Calculated properties

We ran r²SCAN on an O atom (bonded to 1 Ga and 2 Zn; 3.75 Å from the defect) at interstitial H (charge +1; as a hydroxyl; nearest metals Zn at 2.4 Å, In at 2.5 Å, Zn at 2.8 Å, Zn at 2.9 Å and Ga at 3.2 Å) in amorphous InGaZnO$_{4}$ with a low mass density of 4.75 g cm⁻³ (remark: not checked against measurements; a learned potential made the glass; includes a lasting rearrangement of the glass; without the cell's charged background, about 0.2 eV higher per unit of positive charge; with the core hole its sign may differ) and found that its O 1s XPS binding energy shift (initial-state approximation) referenced to the mean of all O sites in the defect-free film is -0.09 eV and its defect-induced initial-state shift in the O 1s binding energy of the same atom is 0.04 eV.